According to MACE-MPA-0 (machine-learned potential), TaVCu6Zn4 in I4/mmm, tetragonal has a wavenumber of the lowest-lying optical phonon at the Brillouin zone centre (negative if imaginary) of 77.75 cm^-1.
According to DFT (PBEsol), Cs2PdH4 in P42/mnm, tetragonal (remark: without LO-TO splitting) has a highest optical phonon frequency at Γ of 1866 cm^-1.
According to DFT (PBEsol), GaB4As3PSb in P1, triclinic (-0.8% [100] uniaxial strain) (remark: without LO-TO splitting) has a highest optical phonon frequency at Γ of 702 cm^-1.
According to DFT-LDA, CoIr7 in Fm-3m (remark: doubtful) has an atomic volume of 14 Å³/atom.